Calculated properties

Nb3W5 (Pmm2) by PET-OMAD-S (machine-learned potential) (remark: without LO-TO splitting) -> highest-frequency Γ mode without LO–TO splitting 304 1/cm
SrPtTe (I41md), lattice parameters set to BaPtTe values by PET-OMat-S (machine-learned potential) (remark: without LO-TO splitting) -> highest-frequency Γ mode without LO–TO splitting 146 1/cm
BaGa5 (P6/mmm) by hybrid DFT (HSE06) (remark: without LO-TO splitting) -> highest-frequency Γ mode without LO–TO splitting 159 1/cm
MgYZn4 (P6/mmm) by HISS (remark: without LO-TO splitting) -> highest-frequency Γ mode without LO–TO splitting 226 1/cm
zirconium trisulphide (P21/m), +2% [100] uniaxial strain by DFT (LDA) (remark: without LO-TO splitting) -> highest-frequency Γ mode without LO–TO splitting 514 1/cm [measured: unstrained ZrS3 (P21/m): highest zone-centre phonon = 527 cm⁻¹ (298 K, Ag mode, Raman)]
AlZn3 (Pm-3m), lattice parameters set to AlPd3 values by PET-OMat-S (machine-learned potential) (remark: without LO-TO splitting) -> highest-frequency Γ mode without LO–TO splitting 244 1/cm
PtAu2 (C2/m) by DFT-PBEsol (remark: without LO-TO splitting) -> highest-frequency Γ mode without LO–TO splitting 168 1/cm
Heusler TiCo2Al, +2% [110] uniaxial strain by EAM (force field) (remark: doubtful; without LO-TO splitting) -> highest-frequency Γ mode without LO–TO splitting 289 1/cm